DFT results

At the PET-OMAD-S (machine-learned potential) level, In2AsP (space group P-4m2, no. 115) ((001) plane strained biaxially by -2.4%) shows a lowest ω_opt(Γ) (< 0 if imaginary) of 55.34 cm^-1.

At the GFN1-xTB (tight binding) level, wurtzite gallium arsenide ((0001) plane strained biaxially by +1.2%) shows an E_strain of 2.603 meV atom⁻¹ and a mean biaxial stress (tension positive) of 1.417 GPa.